Computed values

Compound, Symmetry, System, Functional, Remark, Result
amorphous SiOCN with 11% H (modelled as Si40O40N18C10H14), -, "one CO2 molecule, at one cell's bottleneck, in a ring of 8 Si, 1 C, 2 N and 5 O atoms, centred 2.17 Å from the nearest atom of the undisturbed glass, closest contact C to H 2.35 Å", rev-vdW-DF2 on r2SCAN+rVV10 geometries, "not checked against measurements; the glass is a bond-switching model; for the intact gas, which may also react with the glass", "barrier to permeation (highest point of the easiest path through the glass, relative to the free gas) 0.11 eV; barrier to diffusion (highest point of the easiest path through the glass, relative to the lowest site) 0.52 eV"
individual Ir atom on a free-standing 1H-MoSe2 membrane with a defect cut from its upper face by removing one Mo and three Se atoms bonded to it, -, -, RPBE on r2SCAN+rVV10 geometries, the same calculation in r2SCAN+rVV10 missed its lab check; the top is a crossing of two electronic states, energy relative to the free atom (at the transition state for passing through) -6.77 eV; energy relative to an adatom on the pristine sheet (at the transition state for passing through) -4.58 eV
"p(2×1)-O/Mo(110) (0.5 ML, threefold hollow)", -, "Br atom (bonded to Hf) of intact adsorbed HfBr4, θ = 0.89 nm⁻²", r2SCAN ΔSCF on r2SCAN+rVV10 geometries, "not checked against measurements; partly dissociated, with a bond stretched by over 18%", "core-level Br 3d5/2 binding-energy shift (relative to Br bonded to Hf in gaseous HfBr4, after adding the adsorbate-free surface's work function) -2.09 eV; initial-state part of the Br 3d5/2 shift (relative to Br bonded to Hf in gaseous HfBr4, after adding the adsorbate-free surface's work function) -0.42 eV; final-state (screening) part of the Br 3d5/2 shift (relative to Br bonded to Hf in gaseous HfBr4, after adding the adsorbate-free surface's work function) -1.67 eV"
amorphous Ta2O5 with 4.7 OH per 100 Å² of surface, -, "butanethiol adsorbed, 1.27 nm² supercell, gas pressure 10 Pa", transition-state theory on ωB97M-V//r2SCAN+rVV10, not checked against measurements; one patch of a glass that a learned potential made; the slab has a lower form, "log10 of the equilibrium fractional coverage by the intact molecule, ignoring reactions (250 °C) -2.3"
amorphous In-Ga-Zn-O (In:Ga:Zn = 5:1:3), -, "Zn atom (with a share of the trapped electrons; neighbours O at 1.95, 2.10 and 2.28 Å; nearest metal In at 2.68 Å; 2.45 Å from the defect) at interstitial H (charge -1; as a hydroxyl; nearest metals Zn at 2.4 Å, Zn at 2.4 Å, In at 2.7 Å, In at 2.7 Å and Ga at 2.7 Å)", LAK on r2SCAN geometries, "such values missed their lab check; a learned potential made the glass; it may ionize in a larger cell; metals trap two of the electrons, and in HSE06 such forms are almost never as stable as charge +1", quadrupole coupling C_Q of ⁶⁷Zn -23.4 MHz; field-gradient asymmetry η 0.52
amorphous SiO2 with 4.1 OH per nm², -, "reaction C5H13O2Si* + H2 → C5H14O2Si + H* at a full inhibitor layer of trimethoxy(propyl)silane (bound by Si(nPr)(OMe)3 + H* → SiC5H13O2* + CH4O; 2.8 per nm²), 1.45 nm² cell", r2SCAN+rVV10, one patch of a glass that a learned potential made; the slab has a lower form, Bader charge of the reacting O atom at the transition state -1.56 e; Bader charge of the reacting Si atom at the transition state 3.16 e
InGaZnO4, P2/m, "Co atom occupying a Ga lattice site, Ga and Zn ordered in rows, charge +1, spin 3/2, about Cs symmetry, nucleus: Ga with 5 O at 1.86 to 2.14 Å, 3.32 Å from the atom with the most spin, mean of 2 alike", DD-PBE0 on HSE06 geometries, "the ground state is unsure; the sign means little, as η is near 1", quadrupole coupling eQVzz/h of ⁶⁹Ga -10.3 MHz
gas-phase reaction SiHMe(OEt)2 + HF → SiHF(OEt)2 + CH4, -, -, transition-state theory on ωB97M(2)//PBE0-D3(BJ), not checked against measurements; the barrier from the reactants' complex may be much higher, log10 of the rate per molecule in s⁻¹ under 100 Pa of the co-reactant (200 °C) -13.4; log10 of the rate per molecule in s⁻¹ under 100 Pa of the co-reactant (300 °C) -10.7; log10 of the rate per molecule in s⁻¹ under 100 Pa of the co-reactant (400 °C) -8.8
gaseous MoF4(NH2)⁻, -, "triplet, anion of: amidotetrafluoromolybdenum", ωB97X-D3(BJ), -, highest Hirshfeld spin population on one F atom 0.10; Hirshfeld spin population on the amido ligand 0.03
shorted FeCAP made of (001)-oriented Pca21 ZrO2 and Ir(111) electrodes, -, "8 cation planes thick, fcc Ir strained to fit the film, abrupt single-domain model, polarization counted from cubic fluorite, planes counted from the interface that the polarization points away from", r2SCAN+rVV10, not checked against measurements; the electrode is strained by up to 6.2%, mean cation Bader charge in cation plane 7 2.68 e; mean cation Bader charge in cation plane 8 2.48 e
"a free-standing (110) film of 8 cation layers cut from cubic (fluorite, Fm-3m) CeO2", -, bare, HSE06 on r2SCAN+rVV10 geometries, not checked against measurements; the k-mesh can miss a band edge, ionisation energy (mean of both faces) 5.63 eV; electron affinity (mean of both faces) 2.60 eV; calculated band gap (counting any surface states) 3.0 eV
interstitial O in a stack of amorphous Al2O3 between TiN(001) electrodes with 5.2 more O per nm², -, "9.0 Å from the electrode's outer plane at interface 2, in the amorphous Al2O3, 8.6×10¹³ per cm²", LAK, one site in one model, charge state at the electrode's Fermi level -2 e; number of Bader electrons that the electrode gains from the defect -0.64; Bader charge of the O atom -1.71 e
individual Cu adatom at the Pt(111) B-step with triangular microfacets, -, -, transition-state theory on r2SCAN+rVV10 with PBEsol's prefactor, this method missed its lab check on barriers; the slab's magnetism may be an artefact, rate per path of hopping on the terrace (25 °C) 2e+09 s⁻¹; rate per path of hopping on the terrace (100 °C) 8.5e+09 s⁻¹; rate per path of hopping on the terrace (250 °C) 4.3e+10 s⁻¹; rate per path of hopping on the terrace (400 °C) 1.1e+11 s⁻¹
α-Al2O3, R-3c, "N in an interstitial position, charge +2, spin 1/2, about C1 symmetry, nucleus: O with 4 Al at 1.87 to 1.93 Å, 2.28 Å from the atom with the most spin", PBEsol on HSE06 geometries, "a lower, rearranged state exists", isotropic ¹⁷O hyperfine coupling a -8.67 MHz; axial ¹⁷O hyperfine coupling b (A∥ = a + 2b) -7.67 MHz; net spin on the atom (in its Voronoi cell) 0.043 electrons
clean Si(111)-2×2 with adatoms, -, "band of the wag of SiH2 bonded to two Si (one mode per cell) at the reacting site after the step Si2H6(g) → Si2H5* + H* (at an adatom and the nearest rest atom (bare Si and bare Si)), 1.5 nm² cell", r2SCAN+rVV10, "not checked against measurements; this method's intensities are noisy on Si and Ge, and weak ones by twofold or more; the product may have lower forms", "infrared intensity (per cell, field normal to the surface) 36 km/mol"
amorphous In-Zn oxide (In:Zn = 5:1), -, "In atom (bonded to 6 O; to 5 O without the defect; 2.84 Å from the defect) at interstitial H (charge -1; as a hydroxyl; nearest metals In at 2.7 Å, In at 2.8 Å, In at 2.8 Å, In at 2.8 Å and In at 2.9 Å)", r2SCAN, "such values missed their lab check, which had only other elements; a learned potential made the glass; metals trap two of the electrons, and in HSE06 such forms are almost never as stable as charge +1; includes a lasting rearrangement of the glass", quadrupole coupling C_Q of ¹¹⁵In 195 MHz; field-gradient asymmetry η 0.77
amorphous HfO2 with 6.7 OH per 100 Å² of surface, -, "full inhibitor layer of 1,2,4-triazole (bound by triazole + OH* → C2H2N3* + H2O), inhibitor coverage 4.2 nm⁻² (molecules), 1.19 nm² cell", rev-vdW-DF2//r2SCAN+rVV10, r2SCAN+rVV10 missed its lab check on layers' densities and losses; one patch of a glass that a learned potential made, mean reaction energy per molecule -0.27 eV; reaction energy of putting back the most weakly held molecule -0.11 eV
Si-doped wurtzite Al0.75Sc0.25N with Si on 6.25% of cation sites and charge-compensating vacancies on 2.08% of cation sites, -, "(0001) epitaxial film, -2% biaxial strain, alloy modeled by one Al32Sc12Si3N48 SQS", r2SCAN+rVV10, -, mean Born effective charge of N (perpendicular to c) -2.70 e; mean Born effective charge of N (along c) -2.83 e
"CF2 adsorbed on bare Ge(100), with buckled dimers (p(2×2))", -, "coverage 0.78 per nm², intact", r2SCAN+rVV10, -, shortest bond from adsorbate C to surface Ge 2.03 Å; largest change in C-F bond length on adsorption 0.046 Å
the gas-phase dissociative electron attachment e⁻ + GeCl3I → GeCl2I⁻ + Cl, -, -, CCSD(T)//ωB97X-D3(BJ), not checked against measurements, thermochemical threshold energy at 0 K -0.11 eV
reaction acac* → CH3C(O)CC(CH3)O* + H* on Al-terminated RuAl(100), -, acac: acetylacetonate, optB88-vdW//rev-vdW-DF2, not checked against measurements, reaction energy (each species adsorbed separately) -0.07 eV
amorphous In-Ga-Zn oxide (In:Ga:Zn = 1:1:2), -, "O atom (bonded to 2 In and 2 Zn; 3.44 Å from the defect) at interstitial H (charge +1; as a hydroxyl; nearest metals Zn at 2.5 Å, Zn at 2.6 Å, Zn at 2.6 Å, Zn at 2.9 Å and Zn at 3.0 Å)", r2SCAN, "not checked against measurements; a learned potential made the glass; includes a lasting rearrangement of the glass; without the cell's charged background, about 0.2 eV higher per unit of positive charge; with the core hole its sign may differ", initial-state O 1s binding-energy shift (relative to its element's mean in the defect-free film) 0.36 eV; initial-state O 1s binding-energy shift (relative to the same atom without the defect) 0.02 eV
TiSi2, Fddd, "Br in an interstitial position, lowest-energy site, Br kicks out Si and occupies its site, Br coordinated by 5 Ti and 10 Si, host Si displaced off-lattice", r2SCAN, -, Bader charge of Br -0.73 e; Bader volume of Br 19.1 Å³
α-AlF3(01-12) at its fivefold site, -, "reaction AlH2* + F* + H2(g) → AlH3* + HF(g) at a top Al atom (originally bonded to 5 F), 1.92 nm² cell", RPBE//r2SCAN+rVV10, not checked against measurements, reaction energy of the ligand's uptake 1.86 eV
OsAl, Pm-3m, "(110) top surface, current along [001], single crystal with fully diffuse surfaces", r2SCAN + a Boltzmann size-effect model, not checked against measurements; its bulk resistivity comes from a calculation that missed its lab check, thin-film resistivity at 295 K (5 nm thick) 10.4 μΩ cm; thin-film resistivity at 295 K (10 nm thick) 8.41 μΩ cm; thin-film resistivity at 295 K (20 nm thick) 7.38 μΩ cm
Al, Fm-3m, "free-standing 0.66 nm diameter [110] nanowire, 6 atoms per repeat", PBEsol on rescaled r2SCAN geometries, this method missed its lab check on elements' work functions, work function 4.38 eV
"otherwise H-covered Si(001)-2×1, with its top two layers of Ge", -, "reaction Cl* + H* → HCl(g) (recombinative desorption; both atoms leave one Ge atom) with both atoms from the first of two neighbouring top atoms that aren't dimerised (GeH-Cl and GeH-H), 2.36 nm² supercell", RPBE//r2SCAN+rVV10, r2SCAN+rVV10 missed its lab check on barriers, activation barrier 1.54 eV; reverse barrier (from the adsorbed products) 0.84 eV
SiO2/4H-SiC(11-20) interface, -, Si atom (bonded to 2 O at 1.61 to 1.65 Å and 2 C at 1.89 to 2.10 Å; 1.4 Å from the defect's centre; 0.5 Å into the amorphous SiO2 from the interface) at an O vacancy (charge 0; 0.6 Å into the amorphous SiO2 from the interface) in a stack, r2SCAN ΔSCF on HSE06 geometries, atoms' shifts narrowly missed their lab check; one small model of the interface; the frozen core made Si's shifts 12% too large in test molecules; includes this model's interface dipole, core-level Si 2p binding-energy shift (relative to the mean line inside the 4H-SiC without the defect) 1.71 eV
TiAl3, I4/mmm, "dissolved Mn, rich limits set by the pure elements or spontaneous vacancies, ignoring other compounds", r2SCAN, this method missed its lab check; this route is in doubt, "equilibrium activation energy of diffusion by Al vacancies, from its most stable site (Ti-rich) 2.85 eV; equilibrium activation energy of diffusion by Al vacancies, from its most stable site (Al-rich) 4.81 eV"
the reaction CH2CH* → CH2* + CH* on Si-terminated TaSi2(10-12), -, -, optB88-vdW//rev-vdW-DF2, not checked against measurements; the surface itself rearranges, reaction energy (each species adsorbed separately) -0.41 eV
gaseous Zn(O2CH), -, name: (formato)zinc, r2SCAN-D4//ωB97X-D3(BJ), not checked against measurements, vertical ionization energy 8.61 eV; adiabatic ionization energy 8.44 eV; vertical electron affinity 1.41 eV; adiabatic electron affinity (the anion is rearranged) 1.84 eV; anion vertical detachment energy (the anion is rearranged) 2.51 eV
"three-pulse thermal ALD process for WSi2 with W(C6H6)2 first, SiHCl3 second and H2 third on Si-terminated tetragonal WSi2(112)", -, "doses: 10 Pa for 2 s then 100 Pa for 10 s then 100 Pa for 10 s, with 5 s purges", a mean-field microkinetic model on optB88-vdW//rev-vdW-DF2 (worse than guessing on published processes), "this model missed its lab check; the model has no sink for the precursor's carbon, so any that stays limits growth; some by-products' volatility is assumed; no growth of WSi2, with solid SiC favoured; that may be false, as this functional puts deposition too far uphill; the lack of growth may be false, as a ligand can't leave in the model", net Si growth per cycle (200 °C) 0.00 atoms/nm²; net W growth per cycle (200 °C) 0.00 atoms/nm²